Ca2RhAuN [P4/mmm] | r2SCAN | bulk modulus: 88 GPa
NaYbB$_4$H$_{16}$ [C2/c, monoclinic] | r2SCAN | bulk modulus: 8 GPa
MoO3 [P-1] | r2SCAN | bulk modulus: 35 GPa
GaBa$_3$Sb [C2/m, monoclinic] | r²SCAN+rVV10 | bulk modulus: 22 GPa
NbCaSbO$_6$ [P$\bar{3}$1c, trigonal] | r2SCAN | bulk modulus: 107 GPa
CoCaO$_3$ [P$\bar{1}$, triclinic] | r²SCAN+U | bulk modulus: 82 GPa
BiInMg [F$\bar{4}$3m, cubic] | r²SCAN+rVV10 | bulk modulus: 41 GPa
ZnMnSc$_2$C [P4/mmm, tetragonal] | r2SCAN | bulk modulus: 106 GPa
NaMoO$_8$P$_2$ [P2$_1$2$_1$2$_1$, orthorhombic] | r²SCAN+U | bulk modulus: 34 GPa
Al$_2$GaPdRh$_2$Hf$_3$ [Amm2, orthorhombic] | r2SCAN | bulk modulus: 163 GPa
In$_2$CoSc$_3$ [P4/mmm, tetragonal] | r2SCAN | bulk modulus: 80 GPa
PdCoTeO$_6$ [P$\bar{3}$1c, trigonal] | r²SCAN+U | bulk modulus: 147 GPa